compound; space group; case; method; remark; result
α-Ga₂O₃ (R-3c) doped with Cl on 2.08% of the O sites (1.3×10²¹ cm⁻³); -; periodic dopants in charge state q = 0, undoped lattice parameters from r2SCAN, w/o SOC; DFT (r2SCAN); not checked against measurements; Fermi level above the conduction band edge (undoped host with as many electrons in jellium) 1.284 eV
TiSi2; Fddd; interstitial Sb; optB86b-vdW on r²SCAN geometries; "not checked against measurements; it pushes an atom of Si off its site"; solution energy (against bulk Sb) 3.20 eV